Simulation summary

formula & symmetry & functional & volume [Å³/atom] \\
\hline
In3Al2P2As3 & Cm & r2SCAN & 25.0 \\